| Crystal | Symmetry | Method | Result |
|---|---|---|---|
| La$_2$Sn$_4$Zr$_3$ | P2$_1$/c | r2SCAN | per-atom electron population of the occupied Sn(5s) states 1.3; Sn 5s-band center vs. E$_F$ (occupied states) -7.45 eV; per-atom electron population of the occupied Sn(5p) states 2.9; Sn 5p-band center vs. E$_F$ (occupied states) -2.21 eV |
| Pd9AuSb2 | P4/mmm | r2SCAN | Pd 4d projected DOS at the Fermi level (states/eV per Pd atom) 0.46; Au 5d projected DOS at the Fermi level (states/eV per Au atom) 0.21; Sb 5s projected DOS at the Fermi level (states/eV per Sb atom) 0.060; Sb 5p projected DOS at the Fermi level (states/eV per Sb atom) 0.20 |
| CrCuO$_4$ | C2/c | r2SCAN | energy separation to the next valence band of the same spin 0.21 eV |
| FeNi | C2/m | r2SCAN | per-atom electron population of the occupied Fe(3d) states 6.7; Fe 3d-band center vs. E$_F$ (occupied states) -2.83 eV; per-atom electron population of the occupied Ni(3d) states 8.8; Ni 3d-band center vs. E$_F$ (occupied states) -2.26 eV |